Calculated properties

Heusler PrAu2In was studied in DFT-r2SCAN, where its computed band gap equals 0.00 eV.

A (10-10)-oriented slab of Sc3Ir2In3 (around 13 Å in thickness, indices relative to the ordered structure's axes, outermost Sc exchanged for Hf) was studied in DFT-HSE06, where its computed band gap equals 0.00 eV.

Within DFT-HSE06, a GdCu2In(110) slab (Fm-3m) (9.3 Å thick layer) is found to have a computed band gap of 0.00 eV.

A (10-10)-oriented slab of Sc6Zr2Ag (around 15 Å in thickness, indices relative to the ordered structure's axes, outermost Sc exchanged for Y) was studied in DFT-HSE06, where its computed band gap equals 0.00 eV.

Within HSEsol, a LaNiGa(11-20) slab (P63/mmc) (8.5 Å thick layer) is found to have a computed band gap of 0.00 eV.

The (100) surface of CePtSi (I41md) (8.1 Å film) was studied in DFT-PBEsol, where its computed band gap equals 0.00 eV. In experiments on bulk CePtSi (I41md), the band gap is 0 eV (a metal, no gap).

a Ni2Si(10-10) slab (P-62m) (5.5 Å thick layer) was studied in HSE03, where its computed band gap equals 0.00 eV. When bulk Ni2Si (Pnma) is measured, the band gap is 0 eV (metallic, no gap).

Within DFT-PBEsol, BeZnCd8S4Te6 (Pm) (remark: doubtful: the gap is so narrow that the bands may be crossed or inverted) is found to have a computed band gap of 0.06 eV.

a Ti3Ru2Pt(101) slab (P4/mmm) (11.7 Å thick layer) was studied in DFT-HSE06, where its computed band gap equals 0.00 eV.

Sc2PAs (R-3m) was studied in SCAN+rVV10, where its computed band gap equals 0.00 eV.

a Sr2PdIn2Sn4(101) slab (I4/mmm) (17.0 Å thick layer) was studied in DFT-HSE06, where its computed band gap equals 0.00 eV.

a CuIrS2(010) slab (P21/m) (12.5 Å thick layer) was studied in DFT-HSE06, where its computed band gap equals 1.13 eV.